Computed values

intermetallic TaPtAl (I4mm) was studied in DFT-r2SCAN, where its formation energy equals -0.7 eV per atom.
Within DFT-r2SCAN, barium indium oxide (BaIn2O4) (P6_322) is found to have a formation energy of -1.9 eV per atom.
HfMoCN (Pmn21) was studied in DFT-HSE06 (remark: doubtful: it includes the strain energy of another functional's geometry), where its formation energy equals -0.5 eV per atom.
barium ruthenium telluride (BaRuTe) (P-6m2) was studied in DFT-HSE06 (remark: doubtful: it includes the strain energy of another functional's geometry), where its formation energy equals -0.5 eV per atom.
Within rev-vdW-DF2, HfPtCuSi2 (I-4m2) is found to have a formation energy of -0.6 eV per atom.
Within SevenNet-l3i5 (machine-learned potential), zirconium titanium carbide (ZrTi2C) (Cmmm) is found to have a formation energy of -0.5 eV per atom.
Within DFT-HSE06, YCr2SiP (I4mm) (remark: not the ground state; doubtful) is found to have a formation energy of -0.6 eV per atom.
RbKTl2Au4Te4 (C2/m) was studied in DFT-r2SCAN, where its formation energy equals -0.5 eV per atom.